Within r2SCAN+rVV10, tetragonal ordered PbSe0.2Te0.8 [I4/mmm] (remark: doubtful: it includes the strain energy of another functional's geometry) is found to have a formation energy of -0.51 eV per atom.

a rhombohedral ThPb(11-20) slab [R-3m] (film 7.0 angstroms in thickness) was studied in GGA-PBEsol, where its E_vac − E_F equals 3.32 eV.

Hf2TiS6 [C2/m] was studied in PBE+D3(BJ), where its mean interlayer d-spacing equals 5.694 angstrom.

Within r²SCAN, H_{i}^× in fluorite-type LaH2 [Fm-3m] (48 atoms per supercell) is found to have a D(E) averaged from about 0.4 eV below to about 0.4 eV above E_F of 0.281 states/eV per atom.

Within LDA, cubic Ag4Li3Zn [Im-3m] is found to have a D(E) averaged from about 0.4 eV below to about 0.4 eV above E_F of 0.298 states/eV per atom.

Within GGA-PBEsol, a rhombohedral Co2Ni2Cu(10-11) slab [R-3m] (film 6.4 angstroms in thickness) is found to have a specific surface energy of 2.68 J/m^2.

Within LDA+U, a sheet of CrOCl [Pmmn] (1 layer) is found to have an E_vac − E_VBM of 6.90 eV.

Within GGA-PBE, a hexagonal TaVN2(11-20) slab [P-6m2] (film 4.3 angstroms in thickness) is found to have an average nearest-neighbor distance of 2.014 angstrom, a separation of the film's two opposite outermost atomic planes of 2.820 angstrom and a minimum interatomic distance of 1.939 angstrom.